| Compound | Space group | Case | Method | Remark | Substitution energy E_sub [eV] |
|---|---|---|---|---|---|
| AlNiLa | P21/c | point defect Ga_Al, 1 out of 8 | r²SCAN | - | -0.25 |
| In3Pd2 | P-3m1 | point defect Re_Pd, 1 out of 12 | r2SCAN+SOC | doubtful: it includes the strain energy of another functional's geometry | 2.81 |
| hexagonal Ga2S3 | P61 | point defect Al_Ga (site 2 of 2), 1 out of 12 | LDA | doubtful: it includes the strain energy of another functional's geometry | -0.99 |
| L12 Cu3Au | Pm-3m | point defect Ag_Au, 1 out of 8 | PBEsol | - | 0.48 |
| stannite Cu2CdGeSe4 | I-42m | Sb substituting for Ge, 1 in 4 | TM | doubtful: it includes the strain energy of another functional's geometry | 1.08 |
| InIr2W | P4/mmm | point defect Al_In, 1 out of 8 | PBEsol | - | -1.09 |
| Cu3Pt | Pm-3m | point defect Cd_Cu, 1 out of 24 | SOGGA | - | 0.04 |
| BaBiSe3 | P-1 | Te substituting for Se (5-fold site), 1 in 18 | PBEsol | - | 0.56 |